{"formula": "Nb2CSSe", "case": "freestanding sheet", "xc": "HSE06", "remark": "doubtful", "work function φ [eV]": 5.1}
{"formula": "Ti3InS6(11-20) surface", "sg": "R-3", "case": "5.8 Å thick layer", "xc": "r2SCAN+D3(BJ)-ATM", "work function φ [eV]": 4.6}
{"formula": "Fe", "case": "(0001) thin film, ~8 Å thick, outermost Fe replaced by In", "xc": "MS0", "remark": "doubtful", "work function φ [eV]": 2.9}
{"formula": "Mg2PdSn2(001) surface", "sg": "I4_1/amd", "case": "19.6 Å thick layer", "xc": "PBEsol", "work function φ [eV]": 4.0}
{"formula": "Ta5Mo(110) surface", "sg": "P4/mmm", "case": "9.2 Å thick layer", "xc": "r2SCAN+SOC", "work function φ [eV]": 4.8}
{"formula": "Sr4Au2N(001) surface", "sg": "I4/mmm", "case": "15.7 Å thick layer", "xc": "HISS", "work function φ [eV]": 2.6}
{"formula": "ScZrNi2", "sg": "Fm-3m", "case": "(110) surface, 6.7 Å film", "xc": "PBEsol", "work function φ [eV]": 3.6}
{"formula": "BaAuGe", "case": "(11-20) film, about 9 Å thick (on the ordered crystal's own axes), with Sr for the outermost Ba", "xc": "TM", "work function φ [eV]": 3.5}
{"formula": "Sc3MnAl3Si2(10-10) surface", "sg": "P-62m", "case": "5.7 Å thick layer", "xc": "PBEsol", "remark": "not the ground state", "work function φ [eV]": 3.7}
{"formula": "Ta6Mo", "case": "(10-11) thin film, ~8 Å slab cut parallel to {653} of the cubic parent structure, with V occupying the outermost Ta sites", "xc": "r2SCAN", "remark": "doubtful", "work function φ [eV]": 4.0}
{"formula": "Ag3Cu7", "sg": "P4mm", "case": "(110) surface, 3.9 Å film", "xc": "r2SCAN", "work function φ [eV]": 4.6}
{"formula": "Nb5S4(101) surface", "sg": "I4/m", "case": "6.2 Å thick layer", "xc": "r2SCAN+SOC", "work function φ [eV]": 3.7}
{"formula": "WC-type HfS(11-20) surface", "case": "11.7 Å thick layer", "xc": "PBEsol", "work function φ [eV]": 3.7}
{"formula": "V5Cr3", "sg": "P4/mmm", "case": "(110) surface, 10.2 Å film", "xc": "HSE12s", "work function φ [eV]": 4.9}
{"formula": "Sc6Sb3AsSe2(010) surface", "sg": "C2/m", "case": "5.9 Å thick layer", "xc": "r2SCAN", "work function φ [eV]": 3.8}
{"formula": "AuBi", "case": "(10-10) film, about 12 Å thick, with Pb for the outermost Bi", "xc": "r2SCAN", "work function φ [eV]": 3.9}
{"formula": "Sc3PTe", "sg": "P21/m", "case": "(010) surface, 3.9 Å film", "xc": "r2SCAN+SOC", "work function φ [eV]": 3.3}
{"formula": "PdV2Te6", "sg": "C2/m", "case": "sheet, 1 layer", "xc": "HSE06+D3(BJ)", "work function φ [eV]": 5.3}
{"formula": "CsBiN", "sg": "C2/m", "case": "(110) surface, 9.2 Å film", "xc": "r2SCAN+SOC", "work function φ [eV]": 1.9}
{"formula": "LiCu2Si(110) surface", "sg": "Fm-3m", "case": "6.0 Å thick layer", "xc": "HSE12s", "work function φ [eV]": 4.2}
{"formula": "Hf2RuGe2(100) surface", "sg": "P4/mbm", "case": "6.4 Å thick layer", "xc": "HSE06", "work function φ [eV]": 4.3}
{"formula": "CaHfN2(10-10) surface", "sg": "R-3m", "case": "9.4 Å thick layer", "xc": "WC", "work function φ [eV]": 3.3}
{"formula": "BaAu3Ge(100) surface", "sg": "I4mm", "case": "9.5 Å thick layer", "xc": "AM05", "work function φ [eV]": 3.3}
{"formula": "Zr2CoGe2(010) surface", "sg": "C2/m", "case": "7.9 Å thick layer", "xc": "r2SCAN", "work function φ [eV]": 4.3}